Simulation summary

PBEsol+D3(BJ) predicts that tetragonal AgNa2PO4 in I-42m (remark: doubtful: it includes the strain energy of another functional's geometry) has a heat of formation of -1.8 eV per atom.
SevenNet-0 (machine-learned potential) predicts that cubic RhIrFeGe in F-43m has a heat of formation of -0.3 eV per atom.
HSE gives tetragonal Ga2Se2Te in I41md ((100) plane strained biaxially by +4.5%) a calculated Eg^dir of 2.130 eV.
MACE-MPA-0 (machine-learned potential) predicts that trigonal Zr4Si2CN in P-3m1 has a lowest q = 0 optical phonon frequency ν_opt (minus sign if imaginary) of 85.91 cm^-1.